Q: What does r2SCAN meta-GGA give for CaFeCoB2 in I-4m2?
A: The shear modulus μ is 67.2 GPa, the modulus of elasticity is 166 GPa, the transverse contraction ratio is 0.23, the crystallographic density Dx is 4.60 g cm⁻³, the B is 98.7 GPa and the universal anisotropy index A^U is 0.98.

Q: What does r2SCAN meta-GGA give for Co3Ni in R-3m?
A: The ρλ along the worst axis is 9.53 ×10⁻¹⁶ Ω m² and the spin polarization of the current is 51 %.

Q: What does HSE06 hybrid DFT give for Pb2Mn(HF2)F8 in P-1?
A: The computed energy gap is 0.32 eV.

Task: estimate the HSE06 hybrid DFT result for CsRb2Mg2Cl7 in I4/mmm.
Answer: computed smallest direct band-gap energy Eg,dir 6.32 eV and computed band-gap energy (incl. SOC) 6.07 eV

Q: What does HSE06 hybrid DFT give for SeIBr in Cm?
A: The computed smallest direct band-gap energy Eg,dir is 1.61 eV, the computed band-gap energy (incl. SOC) is 1.56 eV and the computed lowest direct bandgap including spin-orbit interaction is 1.61 eV.

Q: What does r²SCAN+U shifted to the HSE06 gap give for Ti3O5 in P2/c?
A: The refractive index n along [010] at λ = 589 nm is 2.79, the refractive index at 48° from [001] at a wavelength of 589 nm is 2.84 and the 589 nm refractive index along an indicatrix axis inclined at 29° to a is 3.05.
Measurements on Ti3O5 (C2/m) find a refractive index of 2.32 (at 589 nm, greatest principal value).

Task: estimate the r²SCAN+rVV10 result for C11H18BNO5 in P21.
Answer: minimum H–O interatomic distance 0.98 angstrom, minimum H–N interatomic distance 1.03 angstrom, minimum C–H interatomic distance 1.08 angstrom, minimum C–O interatomic distance 1.26 angstrom, minimum B–O interatomic distance 1.37 angstrom and dNN(C–C) 1.39 angstrom

Q: What does r2SCAN meta-GGA give for Zr5MoRu4 in P4/mmm?
A: The imaginary part of the interband dielectric function at 0.5 eV is 51, the imaginary part of the interband dielectric function at 0.75 eV is 33, the imaginary part of the interband dielectric function at 1 eV is 23, the imaginary part of the interband dielectric function at 1.25 eV is 25, the imaginary part of the interband dielectric function at 1.5 eV is 30 and the imaginary part of the interband dielectric function at 2 eV is 24.

Q: What does r2SCAN meta-GGA give for CoCuSb in P4/nmm?
A: The minimum Co–Cu interatomic distance is 2.56 angstrom and the minimum Co–Sb interatomic distance is 2.62 angstrom.

Task: estimate the r2SCAN meta-GGA result for BaPtCuSb2 in P4/nmm (remark: metallic, and in good metals electrons carry most of the heat).
Answer: K/G 2.34, longitudinal sound velocity 3.69 km s⁻¹, vt 1.93 km s⁻¹, mean sound speed 2.15 km s⁻¹, Debye temperature (ΘD) 222 K and minimum lattice thermal conductivity κ_min 0.50 W/(m K)

Task: estimate the r²SCAN+rVV10 result for HgGaSCl in P3m1.
Answer: electron band mass 0.26 m_0

Q: What does r²SCAN+rVV10 shifted to the HSE06 gap give for C26H27NO4 in P1?
A: The direct absorption edge (α = 1 μm⁻¹) is 4.47 eV, the computed absorption threshold measured from the band-gap energy is 0.01 eV, the direct absorption edge (α = 10 μm⁻¹) is 4.66 eV, the α_direct at λ = 589 nm is 0.00 per μm and the ideal solar cell efficiency for a 0.5 μm thick absorber with direct absorption only is 0.0 %.

Task: estimate the r2SCAN meta-GGA result for MnFe2Co in I4/mmm.
Answer: electron occupation of the 3d subshell per manganese atom 5.6, occupied Mn 3d band center relative to the Fermi level -3.46 eV, electron occupation of the 3d subshell per iron atom 6.7, occupied Fe 3d band center relative to the Fermi level -2.86 eV, electron occupation of the 3d subshell per cobalt atom 7.9 and occupied Co 3d band center relative to the Fermi level -2.28 eV

Task: estimate the r2SCAN meta-GGA result for CaY3Mg8 in P3m1.
Answer: EFG Vzz (Ca) 0.02 ×10²¹ V/m²

Task: estimate the r²SCAN+rVV10 shifted to the HSE06 gap result for CdPtCl6 in P-31c.
Answer: zero-frequency electronic refractive index 2.05, electronic part of the relative permittivity (εel) 4.22, n(589 nm) 2.14, double refraction at long wavelengths 0.016, Δn(589 nm) 0.014 and Abbe's number 15

Q: What does r2SCAN meta-GGA give for Sc4Ni2PtZn in R-3m?
A: The imaginary part of the interband dielectric function at 0.5 eV is 115, the imaginary part of the interband dielectric function at 0.75 eV is 52, the imaginary part of the interband dielectric function at 1 eV is 26, the imaginary part of the interband dielectric function at 1.25 eV is 14, the imaginary part of the interband dielectric function at 1.5 eV is 10 and the imaginary part of the interband dielectric function at 2 eV is 9.1.